First-principles data

Task: estimate the r²SCAN shifted to the HSE06 gap result for UCs2F8 (space group Imm2).
Answer: zero-frequency electronic refractive index 1.61, ε_inf 2.60, index of refraction at 589 nm 1.65, double refraction at long wavelengths 0.046, optical anisotropy Δn (589 nm) 0.051 and νd 25